- amorphous SiO2 surface model (OH coverage = 4.1 nm⁻²), band of the Si-O stretch of OH bonded to Si (mixed with the motion of the slab's own bonds; the higher in wavenumber of 2 such; 4 modes per cell) at the reacting site before the step O-H* + O-MoOCl3* → (O)2MoOCl2* + HCl (earlier: MoOCl4 binds at O-H and loses Cl as HCl), in-plane cell area of 1.5 nm²: r2SCAN+rVV10 (remark: not checked against measurements; one small patch, and a learned potential made the glass) absolute IR intensity A per cell (E-field perpendicular to the surface) 490 km/mol